DFT results

hydroxyl-covered monoclinic ZrO2(-111) with a bridging OH density of 4.5 × 10¹⁴ cm⁻², C atom (bonded to 2 O and C, and to O of the surface) of intact adsorbed CF3COOH, at a coverage of 0.75/nm² / r2SCAN+rVV10 (remark: at best metastable, as a reacted form is lower; a bond of the surface opens) / minimum C–O bond length 1.34 Å / longest C–O bond 1.43 Å / internuclear distance of the carbon-carbon bond 1.55 Å / C–O bond length to the surface 1.40 Å / height relative to the topmost heavy atom of the surface before adsorption 0.6 Å